First-principles data

r²SCAN+rVV10 gives a free-standing 2D crystal of Sb₂SSeTe (R3m) (2-layer-thick film) (remark: doubtful) a valence band maximum below the vacuum level of 5.74 eV. PBEsol gives the Mg₂ZnO₃(10-10) surface (P-3m1) (slab thickness = 5.2 Å) a valence band maximum below the vacuum level of 5.59 eV. PW91 predicts that the (10-10) surface of wurtzite AlN (P63mc) (10.8 Å film) has a valence band maximum below the vacuum level of 5.70 eV. Experimentally, AlN (P63mc) has an ionisation energy of 9.5 eV (air-exposed epitaxial film, unchanged after sputter and anneal, synchrotron ARUPS). PBE+D3 predicts that a sheet of In3Sb3SeS5Te3 (remark: doubtful) has a valence band maximum below the vacuum level of 6.05 eV. r²SCAN+D3(BJ) gives a sheet of Bi2Te3 (R-3m) (1 layer) a valence band maximum below the vacuum level of 5.60 eV. When Bi2Te3 (R-3m) is measured, the ionisation energy is 5.3 eV (photoemission threshold). LDA gives the (100) surface of SiGeO4 (P21) (4.4 Å film) a valence band maximum below the vacuum level of 8.66 eV. PBE predicts that the γ-TaNO(001) surface (slab thickness = 19.2 Å) has a valence band maximum below the vacuum level of 5.92 eV. LDA predicts that the (10-10) surface plane of lithium chloride (LiCl) (P6₃mc) (slab thickness = 6.8 Å) has a valence band maximum below the vacuum level of 7.76 eV. PBE gives the zinc-blende Sn₀.₅Ge₀.₅(110) surface (H-terminated 8.8 Å slab) a valence band maximum below the vacuum level of 4.54 eV. RPBE predicts that a sheet of SnGeSe2 (remark: doubtful) has a valence band maximum below the vacuum level of 4.12 eV. LDA predicts that the MgZn₂S₃(010) surface (Cc) (slab thickness = 17.2 Å) has a valence band maximum below the vacuum level of 6.21 eV. PW91 gives the CsO₃Cl(100) surface (Pmn2₁) (slab thickness = 6.6 Å) a valence band maximum below the vacuum level of 6.04 eV.